crystal  system  functional  remark  log10 of the reaction rate per free site in s⁻¹ from the gas at 1 Torr and 400 °C  log10 of the reaction rate per free site in s⁻¹ from the gas at 1 Torr and 600 °C  log10 of the reaction rate per free site in s⁻¹ from the gas at 1 Torr and 800 °C  log10 of the reaction rate per free site in s⁻¹ from the gas at 1 Torr and 1000 °C
Si(110) with H termination away from the reaction site  reaction SiH4(g) → SiH3* + H* (dissociative adsorption) at two top atoms that surface each other across a trough (bare Si and bare Si), 1.25 nm² supercell  transition-state theory on RPBE//r2SCAN+rVV10  r2SCAN+rVV10 missed its lab check on barriers; a barrierless path may exist  0.7  1.5  2.0  2.4